Computed values

At the r2SCAN+U+rVV10 level, Tl2PbMnCl8 (P2/m, #10) shows a magnitude of ms(Tl) with SOC of 0.18 μB and a magnitude of ms(Mn) with SOC of 4.38 μB.
At the DFT-r2SCAN level, RbFeTaSe3 (P2_1/m, #11) shows an EFG Vzz (Ta) of -6.60 ×10²¹ V/m², a (Vxx − Vyy)/Vzz at the Ta site of 0.10, a size of the Ta NMR quadrupolar coupling CQ of 506 MHz and a maximum tantalum nuclear quadrupole resonance (NQR) frequency of 108 MHz.